rev-vdW-DF2 predicts that outward diffusion of N at the Al-terminated RuAl(100) surface (the most weakly bound atom of an adsorbed layer of 5.6 N atoms/nm² (4 per cell), with the others left on the surface, from its most stable site up to 2.15 Å deep to that on the surface) (remark: not checked against measurements; metastable, as a structure with another adatom moved lies lower; the saddle leads to a state with another adatom moved; not the effective barrier, as the route passes a lower minimum that would trap the atom) has an energy of the saddle point relative to the starting site, without zero-point energy of 0.30 eV.
rev-vdW-DF2 predicts that outward diffusion of O at the Si-terminated tetragonal MoSi2(112) surface (the most weakly bound atom of an adsorbed layer of 9.7 O atoms/nm² (8 per cell), with the others left on the surface, from its most stable site 2.15 to 4.3 Å deep to that up to 2.15 Å deep) (remark: not checked against measurements; the layer reconstructs the surface, and other reconstructions may be lower; a lower minimum on the inner side makes the barrier from there higher; not the effective barrier, as the route passes a lower minimum that would trap the atom) has an energy of the saddle point relative to the starting site, without zero-point energy of 0.62 eV.
rev-vdW-DF2 predicts that O migration at Ir(111) (toward the bulk) (O areal density 1.7 nm⁻², from the energetically preferred site in the top 2.15 Å to that 2.15–4.3 Å below the surface) (remark: not checked against measurements; magnetic, but relaxed without spin; the saddle leads to a state with a displaced host atom; not the effective barrier, as the route passes a lower minimum that would trap the atom) has an energy of the saddle point relative to the starting site, without zero-point energy of 3.20 eV.